Computed values

Crystal  Symmetry  Case  Functional  Remark  Result
PtSiSb  Pbca  -  PBEsol  -  computed HOMO-LUMO gap 0.041 eV
NiAuAgIn₂  P3m1  -  r2SCAN  -  density of electronic states g(E) within roughly 0.2 eV on either side of the Fermi level 0.454 states/eV per atom
(10-11) NiAl₆ surface  R-3  thickness t = 13.8 Å  PET-OMat-S (machine-learned potential)  -  surface energy 0.91 J/m2
Ba₃MgO  Pm-3m  -  LDA  -  density of electronic states g(E) within roughly 0.4 eV on either side of the Fermi level 0.964 states/eV per atom
Pd5SnSe2  I4/mmm  -  rVV10  -  elastic stiffness coefficient c33 60.92 GPa; elastic stiffness coefficient c44 29.02 GPa; VRH Poisson's ratio 0.284
Co2GaGe  Fm-3m  neutral Ga vacancy, 32-atom cell  BEEF-vdW  -  density of electronic states g(E) within roughly 0.4 eV on either side of the Fermi level 0.567 states/eV per atom; spin polarization near the Fermi level 22.25 %; total magnetization of the cell 7.953 Bohr magnetons; largest local magnetic moment (spin contribution) 0.558 Bohr magnetons
kotulskite (PdTe)  P63/mmc  (11-20) surface, 12.5 Å film  r2SCAN  -  E_vac − EF 4.78 eV
ordered Ta₀.₅Nb₀.₅Ru₂Co  Pmm2  Ta-site Zr (Zr_{Ta}), sublattice concentration 1/4  r2SCAN  -  density of electronic states g(E) within roughly 0.4 eV on either side of the Fermi level 1.078 states/eV per atom
Hf2IrPd  -  (001) film, about 9 Å thick (on the ordered crystal's own axes)  BEEF-vdW  -  density of electronic states g(E) within roughly 0.2 eV on either side of the Fermi level 0.700 states/eV per atom
Mn₃CuFe₆Al₆  C2  -  MACE-MPA-0 (machine-learned potential)  -  B0 123 GPa
Ni₆Ga₂N  Fm-3m  -  r2SCAN  -  computed bandgap energy 0.00 eV
HfTi₂B₄  Immm  Ti-site Zr (Zr_{Ti}), sublattice concentration 1/10  PET-OMat-S (machine-learned potential)  -  energy of substitution 0.58 eV
(10-10) Ni₅Al surface  P-62m  thickness t = 11.2 Å  HSE06  doubtful  E_vac − EF 4.13 eV
(100) NbMo₄ surface  I4/m  thickness t = 7.1 Å  HSE06  doubtful: it includes the strain energy of another functional's geometry  surface energy 3.47 J/m2
AuGeP₂  I-42d  -  WC  -  density of electronic states g(E) within roughly 0.4 eV on either side of the Fermi level 0.422 states/eV per atom
ordered Hg₀.₅Zn₀.₅Se₀.₅Te₀.₅  P3m1  neutral interstitial Te (Teᵢ), 32 atoms per supercell, pure elements as reference  LDA  -  energy of formation 2.96 eV
SrTiPt₂Al  I-4m2  Al-site Ge (Ge_{Al}), sublattice concentration 1/5  r2SCAN+SOC  -  energy of substitution 0.53 eV
(11-20) Ge₃Si₂C surface  P3m1  thickness t = 3.7 Å  r2SCAN  -  average distance from each atom to its closest neighbor 2.095 Å; film thickness t from the outermost nuclear positions 2.917 Å; smallest interatomic separation 1.799 Å
(10-10) Mg₅Zn surface  R32  thickness t = 9.2 Å  HISS  -  density of electronic states g(E) within roughly 0.2 eV on either side of the Fermi level 0.370 states/eV per atom
(010) Ti₂W surface  P2₁/m  thickness t = 8.9 Å  r2SCAN  -  average distance from each atom to its closest neighbor 2.627 Å; film thickness t from the outermost nuclear positions 6.625 Å; smallest interatomic separation 2.593 Å
Ta₃Nb₄CN₆  P3m1  -  HSE06  -  formation energy per atom -1.15 eV/atom
BiRu₃O₆  R3  Ru-site Pb (Pb_{Ru}) (site 2 of 3), sublattice concentration 1/9  r2SCAN  -  lattice parameter along the a axis 5.629 Å; c-axis lattice parameter 13.21 Å; average distance from the impurity site to the 6 nearest atoms 2.365 Å; per-atom volume change ΔV/V0 5.111 %
Zr₄InGeN₂  P-6m2  neutral Ge-on-In antisite defect (Ge_{In}), 32 atoms per supercell, pure elements as reference  r2SCAN  -  energy of formation 0.17 eV
Cd5Se3Te2  I-4m2  (100) surface, 6.6 Å film  r2SCAN  -  E_vac − E_CBM 3.95 eV
Ag₅InSn  C2/c  -  HSEsol  -  density of electronic states g(E) within roughly 0.4 eV on either side of the Fermi level 0.214 states/eV per atom
MoIr₅Al₄  P4/mmm  -  HSE06  doubtful  density of electronic states g(E) within roughly 0.4 eV on either side of the Fermi level 0.176 states/eV per atom
CdInGaGeN₄  I-4  -  HSEsol  -  mean atomic volume 12.9 Å³/atom
Sr₅Bi₃  P6₃/mcm  Sr-site Ba (Ba_{Sr}) (3-fold site), sublattice concentration 1/20  r2SCAN  -  density of electronic states g(E) within roughly 0.4 eV on either side of the Fermi level 0.272 states/eV per atom
PdCuSn  I4/mmm  -  optB86b-vdW  doubtful: it includes the strain energy of another functional's geometry  formation energy per atom -0.29 eV/atom
(11-20) La₂Pt₃NiIn₂ surface  P3m1  thickness t = 11.4 Å  r2SCAN  -  computed bandgap energy 0.00 eV
Mg3AuAg2  -  (101) film, about 9 Å thick ({310} on the underlying cubic axes), with Cd for the outermost Ag  optB88-vdW  -  E_vac − EF 3.79 eV
(110) D03 Fe₃Ge surface  -  thickness t = 4.0 Å  r2SCAN  -  surface energy 1.68 J/m2